At the r2SCAN+U level, MnFe₂TcO₆ (space group R3, No. 146) shows a volumetric mass density of 5.60 g/cm^3. At the r2SCAN+U level, NaNiOsO₄ (space group P2/c, No. 13) shows a volumetric mass density of 6.49 g/cm^3. At the r²SCAN level, TmHfS (space group Pnma, No. 62) shows a volumetric mass density of 9.69 g/cm^3, an E_hull (compound itself excluded from the hull) of 247 meV per atom and a N(E_F) of 0.61 per eV per atom. According to r²SCAN, Sc₂PdAl₃ (space group P6₃/mmc, No. 194) has a volumetric mass density of 4.40 g/cm^3, an E_hull (compound itself excluded from the hull) of -12 meV per atom, an energy of cohesion of 4.56 eV/atom and a N(E_F) of 0.61 per eV per atom. At the r²SCAN level, EuSi₃ (space group I4̄m2, No. 119) shows a volumetric mass density of 4.79 g/cm^3, an E_hull (compound itself excluded from the hull) of 236 meV per atom, an energy of cohesion of 4.24 eV/atom and a N(E_F) of 0.37 per eV per atom. At the r²SCAN level, NpCu₂Ge₂ (space group I4/mmm, No. 139) shows a volumetric mass density of 9.85 g/cm^3, an E_hull (compound itself excluded from the hull) of -91 meV per atom, an energy of cohesion of 4.43 eV/atom and a N(E_F) of 0.26 per eV per atom. As measured, CdSnAs2 (chalcopyrite, I-42d) has a density of 5.71 g/cm³ (298 K). At the GGA-PBE level, cadmium tin arsenide (CdSnAs₂) (space group Pmc2₁, No. 26) shows a volumetric mass density of 5.38 g/cm^3, an E_hull (compound itself excluded from the hull) of 19 meV per atom, an energy of cohesion of 2.58 eV/atom and a N(E_F) of 0.013 per eV per atom. At the r²SCAN level, GdCu₄Al (space group Cmmm, No. 65) shows a volumetric mass density of 7.96 g/cm^3, an E_hull (compound itself excluded from the hull) of -11 meV per atom, an energy of cohesion of 4.17 eV/atom and a N(E_F) of 0.42 per eV per atom. At the GGA-PBE level, Mg₆MnVS₈ (space group Fm3̄m, No. 225) shows a volumetric mass density of 3.02 g/cm^3, an E_hull (compound itself excluded from the hull) of 62 meV per atom and an energy of cohesion of 3.89 eV/atom. At the r²SCAN level, NaZn₂InTe₄ (space group I4̄2m, No. 121) shows a volumetric mass density of 4.91 g/cm^3 and an energy of cohesion of 2.55 eV/atom. At the r²SCAN level, Pd₃Sb (space group Pmma, No. 51) shows a volumetric mass density of 11.28 g/cm^3, an E_hull (compound itself excluded from the hull) of 40 meV per atom, an energy of cohesion of 4.10 eV/atom and a N(E_F) of 0.51 per eV per atom. Measurements on Ag3Sb (dyscrasite, Pmm2) find a density of 9.74 g/cm³. According to r²SCAN, Ag₃Sb (space group I4₁/amd, No. 141) has a volumetric mass density of 9.24 g/cm^3, an E_hull (compound itself excluded from the hull) of 57 meV per atom, an energy of cohesion of 2.73 eV/atom and a N(E_F) of 0.33 per eV per atom.